Simulation summary

TiO2 (α-PbO2 prototype, 16 f.u.) with 1 Ga-for-Ti and 1 V-for-Ti substitutions, stress-free C2 structure, lowest-energy arrangement identified | r2SCAN+rVV10 (remark: not checked against measurements; the α-PbO2-type cell's phonons weren't tested) | shortest lattice constant 4.524 Å | middle lattice constant 4.878 Å | longest lattice constant 5.498 Å | volume per formula unit 30.33 Å³ | largest displacement from an ideal site 0.11 Å
otherwise clean GaAs(001)-β2(2×4), reaction AsHC(CH3)3* → AsH* + H* + CH2C(CH3)2(g) (β-hydride elimination; the group's β H atom goes to a surface Ga atom that is two bonds from its site) at a threefold atom at the trench's edge and the dimer atom that it bears (Ga-AsHC(CH3)3 and As-H), 2.55 nm² cell | RPBE//r2SCAN+rVV10 (remark: not checked against measurements; a lower path may exist; the reference surface relaxed to a lower form) | activation barrier 2.56 eV | reverse barrier (from an intermediate) 1.12 eV
amorphous In-Ga-Zn oxide (In:Ga:Zn = 4:1:1), O atom (bonded to 2 In and 2 Zn; to 2 In, 1 Ga and 1 Zn without the defect; 2.80 Å from the defect) at an O vacancy with one H 3.6 Å away (charge -1; as H on metal; the missing O was bonded to 2 In, 1 Ga and 1 Zn; the metals nearest to the vacant site are Zn at 1.8 Å, In at 1.8 Å, Zn at 2.5 Å, In at 2.7 Å and In at 3.5 Å) | r²SCAN (remark: not checked against measurements; a learned potential made the glass; it may ionize in a larger cell; metals trap two of the electrons, and in HSE06 such forms are almost never as stable as charge +1; without the cell's charged background, about 0.2 eV higher per unit of positive charge; with the core hole its sign may differ) | initial-state O 1s binding-energy shift (relative to its element's mean in the defect-free film) -0.42 eV | initial-state O 1s binding-energy shift (relative to the same atom without the defect) -0.35 eV
reaction Hf(N(CH3)2)(NH2)(Cp)* → Hf(NH2)(Cp)* + N(CH3)2* on Hf/N-terminated HfN(100) | rev-vdW-DF2 (remark: this method puts whole depositions too far uphill) | reaction energy (each species adsorbed separately) 0.46 eV
zinc-blende BN, substitutional vanadium on the B site, charge +1, spin 1/2, about D2d symmetry, nucleus: V with 4 N at 1.79 Å, part of the defect and with the most spin | DD-PBE0 on HSE06 geometries (remark: transition-metal guests' couplings missed their lab check; the orbital term is left out, and may be large) | axial ⁵¹V hyperfine coupling b (A∥ = a + 2b) -101 MHz
Al(CH3)2Cl* → Al(CH3)2* + Cl* on Ir-precovered Al/Ir-terminated IrAl(110) (15.6 Ir/nm²), periodic surface cell of 1.02 square nanometres | rev-vdW-DF2 (remark: this method missed its lab check on clean surfaces' barriers; the barrier may be far too high, as the path may not begin at the reactant's lowest pose; the clean surface's value is doubtful) | energy of the transition state less that on the clean surface, both relative to the gas -0.64 eV
MoF5* on CH3-precovered Si-terminated t-MoSi2(112) (6.5 CH3 per nm²), periodic surface cell of 1.24 square nanometres | rev-vdW-DF2 (remark: the layer has a lower arrangement that the search missed; may include a further rebuilding of the surface; a rough estimate, and no saddle) | energy to press the molecule through the layer, relative to the gas 0.10 eV
regular Si-O bond near the interface of SiO2-covered Si0.5Ge0.5(001) strained to the Si lattice constant, 0.6 Å into the Si0.5Ge0.5 from interface 1, total charge 0, reaction: Si-O + NH3 → Si-NH2 + H-O | RPBE (remark: one path at one site in one model; the bonds that change differ from those named; not checked against measurements) | reaction energy (final less initial state) 1.51 eV
a regular Si-O bond near the interface of SiO2 on GaN(1-100), 1.3 Å into the amorphous SiO2 from interface 1, total charge 0, reaction: Si-O + H2O → Si-OH + H-O | r²SCAN (remark: one path at one site in one model; the bonds that change differ from those named; may include a change elsewhere in the stack; only H's modes are counted, with one too many at the saddle; not checked against measurements) | zero-point correction to the forward barrier (with hydrogen) -0.084 eV | zero-point correction to the forward barrier (with deuterium) -0.060 eV | zero-point correction to the reverse barrier (with hydrogen) -0.060 eV | zero-point correction to the reverse barrier (with deuterium) -0.043 eV | zero-point correction to the reaction energy (with hydrogen) -0.024 eV | zero-point correction to the reaction energy (with deuterium) -0.017 eV
monoclinic HfO2 [P21/c], W on Hf's site next to Y on Hf's site, charge 0, spin 1/2, about C1 symmetry, nucleus: O with 1 W at 1.96 Å, 1 Hf at 2.04 Å and 1 Y at 2.19 Å, 1.96 Å from the atom with the most spin | PBEsol on HSE06 geometries | isotropic ¹⁷O hyperfine coupling a 2.08 MHz | axial ¹⁷O hyperfine coupling b (A∥ = a + 2b) -3.82 MHz | quadrupole coupling eQVzz/h of ¹⁷O -2.71 MHz | net spin on the atom (in its Voronoi cell) 0.030 electrons
gas-phase dissociative ionization e⁻ + Ru(allyl)Br(CO) → Ru(allyl)(CO) + Br⁺ + 2 e⁻ | CCSD(T)//ωB97X-D3(BJ) (remark: not checked against measurements; some of this molecule's thresholds have a large triples correction) | thermochemical threshold energy at 0 K 15.28 eV
InAlP2 [P-4m2], interstitial B | r2SCAN with HSE06 band edges (remark: a lower state may be missing) | transition level above valence band (+3/+1) 0.45 eV | transition level below conduction band (+3/+1) 1.82 eV | transition level above valence band (+1/0) 1.45 eV | transition level below conduction band (+1/0) 0.81 eV | transition level above valence band (0/-1) 1.78 eV | transition level below conduction band (0/-1) 0.48 eV
Mo(211) surface carrying 1.0 adsorbed sulfur atoms per nm², with no termination before adsorption, reaction H2S(g) → S(surface) + H2(g), in-plane supercell area: 0.97 nm2 | RPBE//r2SCAN+rVV10 (remark: r2SCAN+rVV10 missed its lab check; r2SCAN+rVV10's magnetism here may be an artefact) | mean reaction energy (from zero up to this coverage) -2.24 eV
S-substituted AlP (F-43m, P-site dopant fraction 6.25%, dopant concentration 1.5×10²¹ cm⁻³), periodically doped with neutral impurities, r2SCAN cell parameters from before doping, excluding SOC | TASK on r2SCAN geometries (remark: not checked against measurements) | band velocity relative to the undoped band's (corrected for the array's band folding, at the Fermi surface) 1.03 | spectral weight kept by the unfolded band (at the Fermi surface) 94 % | share of the band on S (at the Fermi surface) 4.1 % | share of the band on the replaced atom before doping (at the Fermi surface) 2.9 %
a-InGaZnO (In:Ga:Zn = 10:1:1), In atom (bonded to 5 O at 2.10 to 2.21 Å) (the higher in coupling of 2 such), melt-quench model no. 7, without defects | r2SCAN with semicore states (remark: such values missed their lab check, which had only other elements; a learned potential made the glass) | quadrupole coupling C_Q of ¹¹⁵In 303 MHz
amorphous Ga2O3, O atom (bonded to 3 Ga; 3.08 Å from the defect) (the higher in coupling of 2 such) at interstitial H (charge -1; as a hydroxyl; nearest metals Ga at 2.4 Å, Ga at 2.6 Å, Ga at 2.6 Å, Ga at 2.7 Å and Ga at 2.8 Å) | HSE06 on r2SCAN geometries (remark: such values missed their lab check; a learned potential made the glass; metals trap two of the electrons; includes a lasting rearrangement of the glass) | quadrupole coupling C_Q of ¹⁷O 4.50 MHz
CH3OH on Ir(211) at an initial Cp coverage of 1.6 nm⁻², periodic surface cell of 1.82 square nanometres | r2SCAN+rVV10//rev-vdW-DF2 (remark: the same calculation in rev-vdW-DF2 missed its lab check on clean surfaces) | adsorption energy (negative if bound) -0.98 eV
β-Si3N4(0001) with surface densities of 6.0 nm⁻² for NH2 and 6.0 nm⁻² for NH, band of the C-C stretch of C bonded to three C and Ru (mixed with the antisymmetric deformation of CH3 bonded to C; one mode per cell) at the reacting site after the step Ru(dmbd)(CO)3 → Ru(dmbd)(CO)2* + CO (dmbd = 2,3-dimethylbutadiene), slab model with a cell area of 1.5 nm² | r2SCAN+rVV10 (remark: such values missed their lab check in r2SCAN+rVV10; the product may have lower forms) | harmonic wavenumber 1517 cm-1
Si, Pt-Sb pair (PtSi–SbSi), total magnetic moment 0 μB for q = +1 and 1 μB for q = 0 | r2SCAN + one-dimensional multiphonon theory with HSE06 coupling (remark: the carrier changes its orbital on the way; from an extrapolated curve; other routes probably dominate; such values missed their lab check badly, and real capture can be far faster) | direct multiphonon capture cross-section at 300 K (electron capture at charge +1) 3.9e-17 cm²
intermediate of the gas-phase ligand exchange Hf(N(CH3)2)4 + BCl3 → Hf(N(CH3)2)3Cl + BCl2N(CH3)2, spin multiplicity 1, containing both the breaking and the forming bonds | ωB97X-D3(BJ) | B-N distance (bond that the reaction forms) 1.53 Å | B-N Mayer bond order (bond that the reaction forms) 0.96
the gas-phase ligand exchange ReF6 + AlH3 → ReHF5 + AlH2F | PBE0-D3(BJ)//ωB97X-D3(BJ) (remark: not checked against measurements; strong spin-orbit coupling is left out) | reaction enthalpy at 298 K -97.9 kJ/mol
Au_5 on bare CoSi2(111) terminated by a Si-Co-Si trilayer, energetically best arrangement flat on the substrate | r2SCAN+rVV10 | shortest Au-Au distance within the cluster 2.72 Å | shortest distance to a surface Si atom 2.47 Å | net Bader charge on the cluster -1.79 e | net Hirshfeld spin moment on the cluster 0.0 μB | adhesion energy against the free cluster frozen in this shape (positive if bound) 11.74 eV
Ge, In-N pair (InGe–NGe), total magnetic moment 0 μB for q = 0 and 1 μB for q = -1 | HSE06 (remark: depends on the cell's size) | mass-weighted displacement ΔQ between the charge states (0/-1) 1.00 amu^½ Å | largest displacement of an atom between the charge states (0/-1) 0.03 Å
hydroxylated cubic bixbyite Y2O3(111) (3.1 bridging OH/nm²), surface Y atom (bonded to 5 O; 1.6 Å below the adsorbate-free surface's top heavy atom; one of 2 alike) beside the adsorbed product of the step O-H* + AlMe3 → O-AlMe2* + CH4, coverage 0.52 × 10¹⁴ cm⁻² | HSE06 ΔSCF on r2SCAN+rVV10 geometries (remark: its lab check passed, but had no case like this; the product may have lower forms; less sure for a transition metal in a compound) | core-level Y 3d5/2 binding-energy shift (relative to the substrate's own line) 0.25 eV
Ru(acac)3* ⟶ Ru(CH3C(O)CHC(CH2)O)(acac)2* + H* over Ru(0001) at a precoverage of 5.7 CO nm⁻², 1.59 nm² cell, acac: acetylacetonate | rev-vdW-DF2 | C-H distance in the transition state (breaking bond) 1.51 Å | magnitude of the transition state's imaginary frequency (rigid slab) 921 cm-1 | net Bader charge on the adsorbate in the transition state -0.55 e | zero-point correction to the forward barrier -0.13 eV
amorphous In-Zn oxide (In:Zn = 2:1), O atom (bonded to 2 In and 2 Zn at 2.00 to 2.13 Å), defect-free, quenched sample 8 | r2SCAN with semicore states (remark: such values missed their lab check; a learned potential made the glass) | quadrupole coupling C_Q of ¹⁷O -2.63 MHz
N vacancy near the interface of Si3N4 on the polar faces of GaN, in GaN, 0.8 Å from interface 2 (GaN (000-1), N face, against Si3N4), 3 Ga + 1 Si neighbours | TASK (remark: one site in one model; a metastable level in HSE06; the same calculation in HSE06 missed its lab check) | transition level above valence band of GaN (+1/0) 2.36 eV
TS1 for Sn-O cleavage of SnF3-OSn(OH)3 (SnO2 cluster model) by aqueous F⁻, 3 further explicit waters, etchant at 1 mol/L, a path on which the metal first binds the new group; at this point: Sn-F forms and H transfer | ωB97M-V/SMD//B3LYP-D4 | Sn-O Wiberg bond order (bond to the leaving group) 0.54 | intrinsic atomic orbital charge on the central Sn 2.11 e | intrinsic atomic orbital charge on the leaving O -0.84 e | Sn-F Wiberg bond order (forming bond) 0.04
LaF3(0001), ligand transfer F* + SiHCl(CH3)2 → H* + SiFCl(CH3)2, which hands H to a top La atom (originally bonded to 9 F), 1.33 nm² cell | r2SCAN+rVV10 (remark: the saddle covers only a later part of the step) | zero-point correction to the activation barrier (from the adsorbed state) -0.03 eV | zero-point correction to the transition-state energy (relative to the separated reactants) 0.01 eV
amorphous In2O3, O atom (bonded to 4 In at 2.14 to 2.28 Å), melt-quench model no. 7, without defects | r2SCAN with semicore states (remark: such values missed their lab check; a learned potential made the glass) | quadrupole coupling C_Q of ¹⁷O 1.90 MHz
As vacancy in the interfacial region between HfO2 and the Ga-terminated GaAs(001) substrate, 7.6 Å into the GaAs from interface 1, the upper cation-terminated (001) face of GaAs against HfO2, site bonded to 4 Ga | HSE06 (remark: one site in one model; a metastable level; the defect moves or rebonds away from this site; includes a wider rearrangement of the stack; this method missed its lab check) | transition level above valence band of GaAs (-2/-3) 0.89 eV | transition level below conduction band of GaAs (-2/-3) 0.36 eV | transition level above valence band of amorphous HfO2 (-2/-3) 3.03 eV | transition level below conduction band of amorphous HfO2 (-2/-3) 2.52 eV
perovskite BaTiO3 with 4 K on the Ba site and 4 Ta on the Ti site in 8 formula units, 1 SQS, stress = 0, SG Cc, pseudocubic a ≤ b ≤ c | PBEsol (remark: not checked against measurements) | lattice constant a 3.985 Å | lattice constant b 4.006 Å | lattice constant c 4.006 Å | volume per formula unit 63.96 Å³ | mean bond angle at the anions that join octahedra 175.4 degrees | largest deviation of a cell angle from 90° 0.1 degrees